{"compound": "GeSe2", "space_group": "R-3m", "method": "r²SCAN+D3(BJ)", "density [g/cm³]": 5.477, "mean distance to the nearest neighbour [Å]": 2.553, "lattice constant a [Å]": 3.587, "lattice constant c [Å]": 18.82, "mean distance from the Ge site to its 6 nearest neighbours [Å]": 2.553, "expt.": "GeSe2 (amorphous): density = 4.22 g/cm³"}
{"compound": "Rh7Co", "space_group": "#225", "method": "r²SCAN", "remark": "not the ground state", "density of states within about 0.2 eV of the Fermi level [states/eV per atom]": 1.125, "spin polarisation near the Fermi level [%]": -7.96, "largest spin moment on one atom [μB]": 2.294}
{"compound": "TiTa3Co7Cu", "space_group": "#156", "method": "EAM (force field)", "volume [Å³/atom]": 13}
{"compound": "Pb4GaTaO8", "space_group": "#65", "system": "on the lattice of Ba4GaTaO8", "method": "r²SCAN", "onset of strong absorption (10 per μm) [eV]": 3.184, "reflectance at 589 nm [%]": 23.17, "refractive index at 589 nm": 2.856, "extinction coefficient at 589 nm": 0.000, "refractive index at 193 nm": 2.044, "extinction coefficient at 193 nm": 1.987}
{"compound": "Ba4Au2BiP", "space_group": "#47", "method": "HSE", "calculated smallest direct gap [eV]": 0.926}
{"compound": "E-phase TiNiSi", "method": "WC", "calculated band gap [eV]": 0.0}
{"compound": "CaBrCl", "space_group": "Cmmm", "method": "LDA", "mean electron effective mass [m_e]": 0.66}
{"compound": "Zr4Pt4SnGeSi2", "space_group": "#6", "method": "HSE", "shortest distance from Ge to its first shell of neighbours [Å]": 2.657, "longest distance from Ge to its first shell of neighbours [Å]": 2.708}